DFT results

- N₂H₄* dissociation to NH₂NH* + H* on CO/Mo(110) with 7.1 CO species/nm², slab area 1.12 × 10⁻¹⁴ cm² per cell: optB88-vdW//rev-vdW-DF2 (remark: not checked against measurements) surface reaction energy ΔE, each adsorbate in its own cell -0.76 eV
- gas-phase reaction of IrCl₃ with N₂H₄ giving the oxidative-addition product Ir(NH₂)₂Cl₃: ωB97M-V//ωB97X-D3(BJ) (remark: this method missed its lab check on transition metals' reaction enthalpies; strong spin-orbit coupling is left out) 298 K reaction enthalpy -271.7 kJ mol⁻¹, Gibbs free energy of reaction at 100 °C and 1 bar -196.9 kJ mol⁻¹, Gibbs free energy of reaction at 200 °C and 1 bar -177.6 kJ mol⁻¹, Gibbs free energy of reaction at 300 °C and 1 bar -158.7 kJ mol⁻¹, Gibbs free energy of reaction at 400 °C and 1 bar -140.2 kJ mol⁻¹
- Ru at the coincidence interface of Rh(111) with N-terminated TiN(111), substituting on the most open Rh site, one solute atom per 1.00 nm², matched at 16:13 surface cells, rotated by 13.9°, TiN strained by -0.4% and -0.4%: r2SCAN (remark: not checked against measurements; an idealized interface, with no sites tried inside the TiN) E_seg vs. substitutional solute in bulk Rh (E_seg < 0: segregation favored) -0.04 eV
- amorphous Ga-Zn oxide (Ga:Zn = 5:1), O atom (bonded to 3 Ga; 3.47 Å from the defect) at an O vacancy holding one H (charge +1; as H on metal; the missing O was bonded to 3 Ga; nearest metals Ga at 1.7 Å, Ga at 2.7 Å, Ga at 2.8 Å, Ga at 3.1 Å and Ga at 3.4 Å): LAK on r2SCAN geometries (remark: such values missed their lab check; a learned potential made the glass) NQCC C_Q for ¹⁷O 4.31 MHz
- amorphous InZnO_x (In/Zn = 1/5), O atom (bonded to 2 In and 3 Zn; 3.96 Å from the defect) at an O vacancy (charge +2; the missing O was bonded to 2 In and 2 Zn; nearest metals In at 2.4 Å, In at 2.5 Å, Zn at 2.6 Å, Zn at 2.6 Å and Zn at 3.4 Å): r2SCAN (remark: such values missed their lab check; a learned potential made the glass) NQCC C_Q for ¹⁷O -1.03 MHz, ηQ 0.82
- beta-Ga2O3 (C2/m), Fe on Ga's site next to In on Ga's site, charge 0, spin 5/2, on the Ga site with 6 O at a mean 2.00 Å and the Ga site with 6 O at a mean 2.00 Å, about C1 symmetry, nucleus: O with 1 Ga at 1.82 Å, 1 Fe at 1.94 Å and 1 In at 2.10 Å, 1.94 Å from the atom with the most spin: HSE06 p-orbital spin population in the atom's PAW sphere 0.109 electrons
- elementary step HCOOH* → COOH* + H* on the Ir(111) surface precovered by 2.5 Me-amd nm⁻², 1.61 nm² cell, Me-amd: N,N'-dimethylacetamidinate: harmonic transition-state theory on RPBE//rev-vdW-DF2 (remark: any barrier to entering the layer is left out) log10 of the reactive sticking coefficient at 300 °C, neglecting site blocking by the layer -9.2
- Ru(0001), with a quarter layer of O in hcp hollows (2×2), surface Ru atom (bonded to H, O and 9 Ru; 1.1 Å below the adsorbate-free surface's top heavy atom; one of 2 alike) beside reacted SiH2(NHtBu)2 (split into C8H20N2Si (on O and Ru) and 2 × H (on Ru)), coverage 0.57 per nm²: PBEsol ΔSCF on r2SCAN+rVV10 geometries (remark: its lab check passed, but had no case like this; other products may be lower) Ru 3d5/2 BE (vs. EF, one-point calibration to experiment) 279.95 eV, XPS chemical shift of Ru 3d5/2 from the substrate component -0.05 eV
- substitutionally V-doped HfS₂ (P-3m1, 11.1% of Hf sites, 1.7×10²¹ cm⁻³), layered bulk, periodic dopants (q = 0), undoped r2SCAN+rVV10 cell, w/o SOC: LAK on r2SCAN+rVV10 geometries (remark: not checked against measurements; the valence band edge is ill-defined) band center of the majority-spin V d impurity band in the conduction band relative to E_VBM 2.47 eV, bottom edge of the V d level (majority spin) in the CB relative to the VBM 2.31 eV, top of the majority-spin V d level in the conduction band above the valence band edge 2.87 eV, filling of the majority-spin V d level in the conduction band 0.0 %, PDOS weight on V of the majority-spin V-d conduction-band level 40 %
- reaction AlH2(iPr-amd)* → AlH2* + iPr-amd* on Al-terminated Ni2Al3(10-11), iPr-amd: N,N'-diisopropylacetamidinate: harmonic transition-state theory on RPBE//rev-vdW-DF2 lg(k_fwd/s⁻¹) at 200 °C 5.4, lg(k_fwd/s⁻¹) at 300 °C 6.9, lg(k_fwd/s⁻¹) at 400 °C 7.8, log10 of the reverse rate constant in s⁻¹ at 300 °C, per site at unit coverages -2.0, log10 of the reaction probability per incident gas molecule at 300 °C -12.7
- hydroxylated monoclinic HfO2(-111), with 2.3 terminal OH and 2.3 bridging OH per nm², band of the antisymmetric C-H stretch of CH3 bonded to In (4 modes per cell) at the reacting site after the step O-H* + InMe3 → O-InMe2* + CH4, 1.3 nm² cell: r2SCAN+rVV10 (remark: noisy force constants; the product may have lower forms) bond-parallel Cartesian force constant k∥ between the two bonded atoms 30.7 eV/Å²
- monoclinic ZrO2 (P21/c), F on O's site next to N on O's site, charge +1, spin 1/2, on the O site with 3 Zr at a mean 2.09 Å and the O site with 3 Zr at a mean 2.09 Å, about C1 symmetry, nucleus: Zr with 5 O at 2.04 to 2.23 Å, 1 F at 2.20 Å and 1 N at 2.20 Å, 2.2 Å from the atom with the most spin: HSE06 (remark: this charge is never the stable one; the isotropic part lacks core polarization) anisotropic component (A∥ − A_iso)/2 of the ⁹¹Zr hyperfine tensor 0.56 MHz
- clean GaN(101̄0) surface after uptake of 2.0 H atoms/nm², periodic surface cell, 0.99 nm² in area: r2SCAN+rVV10 (remark: from a provisional projection) pre-modification mean ICOHP of the back bonds to N that survive, at surface Ga that becomes bonded to 1 added H -6.69 eV, ICOHP_avg,after of retained Ga–N back bonds for surface Ga coordinated by 1 added H -5.07 eV
- PtSSe (S-Pt-Se upward) on SnS₂, AbC CaB stacked heterobilayer, atomic planes listed from the bottom, A/B/C for anions, layers strained to share one in-plane unit cell: rev-vdW-DF2 (remark: not checked against measurements; sensitive to the choice of valence shells) energy difference ΔE from the AbC AbC configuration 106.15 meV per unit cell, interlayer separation measured between the facing planes of atoms 3.613 Å
- cubic RuAl (Pm3̄m, no. 221), P randomly substituted for Al, concentration 12% on the aluminum sublattice, 6.1 per 100 sites overall: LDA on PBEsol geometries g(EF), electronic density of states per atom at the Fermi level 0.70 states/(eV atom)
- HBr adsorbed on bare Ge(111), with adatoms and rest atoms (2×2), intact molecule, surface coverage 0.60 nm^-2: r2SCAN+rVV10 (remark: at best metastable, as a reacted form is lower in r2SCAN+rVV10) closest bonding distance of adsorbate H to surface Ge 2.16 Å, largest Δd(Br-H) on adsorption 0.083 Å
- B diffusion along the Σ9 (221)[11̄0] STGB in bcc W: PBEsol (remark: the same calculation in r2SCAN missed its lab check) B interstitial migration barrier along [11̄0] 1.22 eV, B interstitial migration barrier along [114̄] 2.30 eV
- gas-phase dissociative ionization e⁻ + V(NtBu)H3 → V(NtBu)H2⁺ (rearranged) + H + 2 e⁻: ωB97M-V//ωB97X-D3(BJ) (remark: not checked against measurements; unsure, as CCSD(T) disagrees) thermodynamic threshold (T = 0 K) 8.15 eV
- 4H-SiC, As_Si-Hᵢ, quasi-cubic (k) Si site, total magnetic moment 0 μB for q = +2 and 1 μB for q = +1, metastable configuration for q = +2: r2SCAN (remark: one charge is never the lowest (negative U); the pair isn't bound at some charges) total mass-weighted distortion ΔQ (+2/+1) 2.62 amu^½ Å, largest atomic displacement between the +2 and +1 charge states 1.91 Å
- a-Si₃N₄ surface model with 4.3 NH₂ sites and 4.3 NH sites per nm², etch step (*N)3Si(NH2) + HF(g) + NH3(g) → (*N)2SiF(NH2) + *NH + NH3(g) (HF breaking the Si-N back bond, with NH3 as the proton's relay), initial coordination shell of the reacting Si: 4 N at 1.73, 1.73, 1.79 and 1.79 Å, scissile bond 1.79 Å, supercell area 1.16 nm²: HSE06-D3(BJ)//r2SCAN+rVV10 (remark: not checked against measurements; its edge-sharing tetrahedra may be unusually reactive; one patch of a glass that a learned potential made; one site of one small amorphous model; other bonds change too; the product has a lower form; the surface is metastable, as it has a lower form) E_rxn (non-interacting products minus non-interacting reactants) -0.39 eV, ΔE_rxn from isolated reactants to adsorbed products (before desorption) -0.71 eV
- cubic ordered AlSb₀.₁₂₅As₀.₈₇₅ (F4̄3m, no. 216), Tiᵢ defect, atomically ordered alloy: DD-RSH-CAM (remark: a lower state may be missing; this method missed its lab check on levels) PL FWHM (300 K, electron capture, initial charge +2) 0.22 eV
- amorphous InGaZnO4 with 6.9 OH per nm², band of the Ti-O stretch of O bonded to Ga and Ti (one mode per cell) at the reacting site after the step O-H* + TiCl4 → O-TiCl3* + HCl, 1.2 nm² cell: r2SCAN+rVV10 (remark: such values missed their lab check in r2SCAN+rVV10; one small patch, and a learned potential made the glass; the product may have lower forms) harmonic frequency 867 cm⁻¹, harmonic vibrational frequency upon H-to-D isotopic substitution 867 cm⁻¹
- antipolar orthorhombic (Pbca) ZrO2 with Ge on 6.25% of the cation sites and Sn on 6.25% of the cation sites, stress-free, one quasi-random Zr28Ge2Sn2O64 cell: r2SCAN+rVV10 volume per cation 33.23 Å3
- AlN, Mn_Al defect, charge +1, spin 3/2, about Cs symmetry, nucleus: Al with 4 N at 1.87 to 1.89 Å, 3.16 Å from the atom with the most spin, mean of 2 alike: r2SCAN on HSE06 geometries ²⁷Al quadrupolar coupling constant -2.44 MHz, Voronoi spin population of the atom 0.014 electrons